DFT results

## NbW3S3Se5 (space group P3m1)
r2SCAN+D3(BJ) results
lattice parameter along the a axis: 3.290 Å
c-axis lattice parameter: 25.41 Å

## Sc4InAl, (11-20) film, about 7 Å thick
DFT-PBEsol results
lattice parameter along the a axis: 6.153 Å
lattice parameter b: 8.523 Å
avg. NN distance r_NN: 2.908 Å
vertical distance between the top and bottom atoms: 5.158 Å

## Al2Cu4NiTi (space group Pmmm, No. 47), +1% biaxial strain in the (010) plane, {100} in the parent tetragonal cell
DFT-PBEsol results
lattice parameter along the a axis: 3.491 Å
lattice parameter b: 5.260 Å
c-axis lattice parameter: 5.533 Å

## In3Bi3Se8 (space group R-3m), Ge substituting for Bi, 1 in 6
DFT-r2SCAN results
lattice parameter along the a axis: 8.437 Å
c-axis lattice parameter: 20.32 Å
average nearest-neighbor distance at the 6-coordinate dopant site: 2.843 Å
relative change in volume per atom: -2.484 %

## 4H-silicon carbide, As_Si (site 2 of 2), 1/16 substitution
DFT-r2SCAN results
lattice parameter along the a axis: 3.091 Å
c-axis lattice parameter: 10.08 Å
average nearest-neighbor distance at the 4-coordinate dopant site: 1.940 Å
relative change in volume per atom: 0.931 %

## bcc Fe (space group Im-3m), W substituting for Fe, 1 in 32
DFT-r2SCAN results
lattice parameter along the a axis: 2.866 Å
average nearest-neighbor distance at the 8-coordinate dopant site: 2.516 Å
relative change in volume per atom: -0.098 %

## Bi4SbSc5 (space group Immm, No. 71)
DFT-r2SCAN results
lattice parameter along the a axis: 4.229 Å
lattice parameter b: 5.985 Å
c-axis lattice parameter: 21.18 Å

## Bi3Se4 (space group R-3m, No. 166), Mg_Bi (site 1 of 2), 1/12 substitution
r2SCAN+D3(BJ) results
lattice parameter along the a axis: 4.258 Å
c-axis lattice parameter: 38.10 Å
average nearest-neighbor distance at the 6-coordinate dopant site: 2.796 Å
relative change in volume per atom: -1.956 %

## Ir3Ru (space group I4/mmm, No. 139), Pt_Ir (site 2 of 2), 1/24 substitution
DFT-r2SCAN results
lattice parameter along the a axis: 3.829 Å
c-axis lattice parameter: 7.664 Å
average nearest-neighbor distance at the 12-coordinate dopant site: 2.726 Å
relative change in volume per atom: 0.231 %

## FeNi5B6 (space group Amm2), O substituting for B (site 1 of 4), 1 in 18
DFT-r2SCAN results
lattice parameter along the a axis: 8.785 Å
lattice parameter b: 2.977 Å
c-axis lattice parameter: 7.404 Å
average nearest-neighbor distance at the 2-coordinate dopant site: 1.477 Å
relative change in volume per atom: 2.029 %

## CdHg2Te3 (space group Pm, No. 6), Ga_Hg (site 3 of 4), 1/8 substitution
DFT-r2SCAN results
lattice parameter along the a axis: 8.013 Å
lattice parameter b: 4.665 Å
c-axis lattice parameter: 11.34 Å
average nearest-neighbor distance at the 4-coordinate dopant site: 2.716 Å
relative change in volume per atom: -0.320 %

## MgPbSnS3 (space group P3m1)
DFT-PBEsol results
lattice parameter along the a axis: 3.966 Å
c-axis lattice parameter: 9.864 Å
D_calc: 5.516 g cm⁻³
avg. NN distance r_NN: 2.770 Å
shortest interatomic distance: 2.660 Å

## AgCu7 (space group Fmmm, No. 69), Zn_Ag, 1/4 substitution
DFT-r2SCAN results
lattice parameter along the a axis: 5.160 Å
lattice parameter b: 7.240 Å
c-axis lattice parameter: 10.34 Å
average nearest-neighbor distance at the 12-coordinate dopant site: 2.557 Å
relative change in volume per atom: -1.094 %

## Heusler Co2FeGe, Cu_Fe, 1/8 substitution
DFT-r2SCAN results
lattice parameter along the a axis: 5.683 Å
average nearest-neighbor distance at the 8-coordinate dopant site: 2.518 Å
relative change in volume per atom: -1.076 %

## AlTa2, (101) thin film, thickness ≈ 10 Å
DFT-PBEsol results
lattice parameter along the a axis: 6.298 Å
lattice parameter b: 8.100 Å
avg. NN distance r_NN: 2.645 Å
vertical distance between the top and bottom atoms: 8.512 Å

## Ni2SnZr (space group P63/mmc, No. 194)
DFT-r2SCAN results
lattice parameter along the a axis: 4.246 Å
c-axis lattice parameter: 8.115 Å
D_calc: 8.578 g cm⁻³
avg. NN distance r_NN: 2.611 Å
shortest interatomic distance: 2.560 Å
measured: Ni2SnZr (MnCu2Al type (Heusler), Fm-3m): density 8.82 g/cm³ (X-ray density, X-ray powder diffraction)

## Cu3Mg2Pd3 (space group Pmmm, No. 47)
DFT-r2SCAN results
lattice parameter along the a axis: 3.900 Å
lattice parameter b: 4.006 Å
c-axis lattice parameter: 7.137 Å

## HfV4Zr (space group F-43m, No. 216), Mn_Hf, 1/4 substitution
DFT-PBEsol results
lattice parameter along the a axis: 7.189 Å
average nearest-neighbor distance at the 16-coordinate dopant site: 2.965 Å
relative change in volume per atom: -1.936 %

## Mo2NbTe8W (space group Pm, No. 6), As_Te (site 7 of 8), 1/32 substitution
r2SCAN+D3(BJ) results
lattice parameter along the a axis: 6.433 Å
lattice parameter b: 3.494 Å
c-axis lattice parameter: 13.76 Å
average nearest-neighbor distance at the 3-coordinate dopant site: 2.583 Å
relative change in volume per atom: 0.497 %

## Al5Nb2Ru7 (space group P2/m, No. 10)
DFT-r2SCAN results
lattice parameter along the a axis: 6.787 Å
lattice parameter b: 3.077 Å
c-axis lattice parameter: 9.515 Å

## CrNbP (space group P-62m, No. 189)
DFT-PBEsol results
lattice parameter along the a axis: 6.375 Å
c-axis lattice parameter: 3.338 Å
D_calc: 7.459 g cm⁻³
avg. NN distance r_NN: 2.416 Å
shortest interatomic distance: 2.299 Å

## Al2CoCu (space group Cmme, No. 67)
DFT-r2SCAN results
lattice parameter along the a axis: 4.968 Å
lattice parameter b: 7.831 Å
c-axis lattice parameter: 4.986 Å
D_calc: 6.042 g cm⁻³
avg. NN distance r_NN: 2.478 Å
average distance between Co and its 14 nearest neighbours: 2.676 Å

## rock-salt chromium nitride (space group Fm-3m, No. 225), Pt_Cr, 1/16 substitution
DFT-r2SCAN results
remark: not the ground state
lattice parameter along the a axis: 4.205 Å
average nearest-neighbor distance at the 6-coordinate dopant site: 2.134 Å
relative change in volume per atom: 1.606 %

## N3Ti2V (space group P21/m, No. 11)
DFT-PBEsol results
lattice parameter along the a axis: 5.095 Å
lattice parameter b: 2.943 Å
c-axis lattice parameter: 7.207 Å
D_calc: 5.798 g cm⁻³
avg. NN distance r_NN: 2.050 Å
β (conventional cell): 90.14 °

## CuNiRu2 (space group P2/m, No. 10), Fe_Ni, 1/8 substitution
DFT-PBEsol results
lattice parameter along the a axis: 4.465 Å
lattice parameter b: 2.598 Å
c-axis lattice parameter: 4.515 Å
average nearest-neighbor distance at the 12-coordinate dopant site: 2.595 Å
relative change in volume per atom: 0.218 %

## Hf4ZrS10 (space group P-3m1), In substituting for Hf (site 2 of 2), 1 in 12
r2SCAN+D3(BJ) results
lattice parameter along the a axis: 3.644 Å
c-axis lattice parameter: 29.14 Å
average nearest-neighbor distance at the 6-coordinate dopant site: 2.624 Å
relative change in volume per atom: -0.343 %

## MoPt3 (space group P4/mmm, No. 123)
DFT-r2SCAN results
lattice parameter along the a axis: 2.750 Å
c-axis lattice parameter: 8.054 Å
measured: a = 3.897, c = 3.936 Å

## Ga2LaPdRh (space group I-4m2, No. 119), Ag_Pd, 1/5 substitution
DFT-r2SCAN results
lattice parameter along the a axis: 4.247 Å
c-axis lattice parameter: 10.67 Å
average nearest-neighbor distance at the 4-coordinate dopant site: 2.559 Å
relative change in volume per atom: 0.625 %

## IrLi3O4 (space group P-1, No. 2), Mg_Li (site 1 of 2), 1/18 substitution
DFT-r2SCAN results
lattice parameter along the a axis: 3.058 Å
lattice parameter b: 5.006 Å
c-axis lattice parameter: 5.079 Å
average nearest-neighbor distance at the 6-coordinate dopant site: 2.069 Å
relative change in volume per atom: 0.620 %

## BaMgNa2O8P2 (space group P-3, No. 147), N_O (5-fold site), 1/24 substitution
DFT-r2SCAN results
lattice parameter along the a axis: 5.302 Å
c-axis lattice parameter: 6.991 Å
mean shortest interatomic distance from the doping site: 1.617 Å
relative change in volume per atom: 0.437 %

## Ag2Ni10Sb3Zn (space group P4mm, No. 99), middle dopant–dopant configuration
DFT-r2SCAN results
lattice parameter along the a axis: 3.827 Å
c-axis lattice parameter: 14.32 Å
shortest Ag···Ag pair distance d_min: 3.718 Å

## FeGa2Pt9 (space group P4/mmm, No. 123)
DFT-r2SCAN results
remark: not the ground state
lattice parameter along the a axis: 3.902 Å
c-axis lattice parameter: 11.71 Å